Simulation summary

PbCuF4 (C2/m) | DD-r2SCANH | largest spin moment on one atom 0.839 μB
Sc5AlN6 (P4/mmm) | DFT (r2SCAN) | volume 11.0 Å³ per atom
Ti6CuTeSe (P-6) | DFT (PBEsol) | formation energy -0.52 eV per atom
ScPbIO6 (P312) | DFT (PBEsol) | volume 14.5 Å³ per atom
BaPdS3 (P6_3/mmc) | PET-OMat-S (machine-learned potential) | formation energy -0.91 eV per atom
Zn2SSe (Cm), +0.5% uniaxial strain along [100] | DFT (r2SCAN) | hole mass (harmonic mean over directions) 0.435 m_e | energy relative to the unstrained cell 0.186 meV/atom | uniaxial stress, positive in tension 0.445 GPa
NbCr3Al2C2 (P3m1), (0001) biaxial strain, ε = -1% | HISS | volume 11.3 Å³ per atom
Ti4N2O5 (I4cm), cell parameters taken from Zr4N2O5 | DFT (PBEsol) | calculated smallest direct gap 1.526 eV
MnPd2PtNi4 (P4/mmm) | DFT (PBEsol) | density of states within about 0.2 eV of the Fermi level 1.484 states/eV per atom | spin polarisation near the Fermi level -38.76 % | largest spin moment on one atom 3.478 μB | magnetocrystalline anisotropy (positive for an easy axis) -0.163 meV/atom | magnetocrystalline anisotropy per volume (positive for an easy axis) -2.101 MJ/m³ | orbital moment of the most magnetic element 0.006 μB
In2BiS (R-3m) | r2SCAN+D4 (remark: doubtful) | mean Fermi velocity 8.390 10⁵ m/s
Sr2Ca2Bi2Se (I4/mmm), at 1 gigapascals | DFT (r2SCAN) | calculated band gap 1.01 eV
ScTiRuIn (P4mm) | DFT (PBEsol) (remark: without LO-TO splitting) | highest zone-center phonon 299 cm⁻¹